revPBE predicts that rorisite (CaFCl) in P4/nmm ((100) plane strained biaxially by +1.2%) has a theoretical energy band gap of 5.76 eV.
r2SCAN predicts that Li$_2$SnF$_6$ in P-31m has a theoretical energy band gap of 6.32 eV.
PBEsol predicts that Ta3SbO10 in Pm (-0.8% uniaxial strain along [100]) has a maximum first-shell O–neighbour separation r$_{max}$ of 2.040 Å.
LDA predicts that Pb3ZrTi2O9 in Pmm2 (+1.5% biaxial strain in the (100) plane) has a maximum first-shell Ti–neighbour separation r$_{max}$ of 1.982 Å and an ε$_⊥$ (normal to the (100) plane) of -1.131 %.
PET-OMat-S (machine-learned potential) predicts that FeGa$_2$Se$_4$ in I-42m has an incompressibility of 37 GPa.
PBEsol predicts that B2 ScCd in Pm-3m has a direction-averaged Drude plasma frequency of 4.158 eV and a ρ$_{0λ}$ averaged over transport directions of 11.36 10⁻¹⁶ Ω m².
PET-OMat-S (machine-learned potential) gives NdCoB2 in Pmn21 a lowest zone-center optical phonon frequency (negative if imaginary) of 33.69 cm^-1.
LDA (VWN) gives TiMoTe$_4$ in P-6m2 ([1-100]–[11-20] shear strain: +2.25%) a density of electronic states g(E) within roughly 0.2 eV on either side of the Fermi level of 0.371 states/eV per atom.
WC gives a sheet of Sb6SSe4Te4 (remark: doubtful) an electron affinity (EA) of 4.76 eV.
CHGNet 0.3.0 (machine-learned potential) predicts that SnGe9Si2 in P3m1 (-2.4% biaxial strain in the (0001) plane) has a volume per atom of 23.7 A^3/atom.
PBE+D3(BJ) gives TaNbS2Se2 in P3m1 a mass per unit volume of 6.831 g cm⁻³, a nearest-neighbor distance averaged over all atoms of 2.508 Å, an a of 3.360 Å, a lattice parameter c of 12.33 Å and an average Ta-site bond length (6 nearest neighbors) of 2.532 Å.
PBEsol predicts that cubic CsPbBr3 in Pm-3m (+3% uniaxial strain along [110]) has a total energy per atom referenced to zero strain of 1.579 meV atom⁻¹ and a tension-positive uniaxial stress of 0.441 GPa.